DFT results

a shorted metal-ferroelectric-metal structure of Pca2_1 Hf0.5Zr0.5O2(001) with Mo(110) as top and bottom electrodes (8 cation planes thick, ordered alloy, bcc Mo strained to fit the film, abrupt single-domain model, polarization counted from cubic fluorite, with 1/2 O added and 1/2 H added for each outermost cation at its top interface, polarized toward the top interface, at the interface that the polarization points toward) was studied in r²SCAN+rVV10 (remark: not checked against measurements), where its interfacial Zr–Mo contact density (Zr in the film, Mo in the electrode) equals 13.9 per nm², its minimum d(Zr–Mo) across the interface (film Zr, electrode Mo) equals 2.94 Å, its mean contact distance between the film's zirconium and the electrode's molybdenum atoms equals 3.32 Å, its interfacial Hf–Mo contact density (Hf in the film, Mo in the electrode) equals 13.9 per nm², its minimum d(Hf–Mo) across the interface (film Hf, electrode Mo) equals 2.95 Å and its mean contact distance between the film's hafnium and the electrode's molybdenum atoms equals 3.36 Å.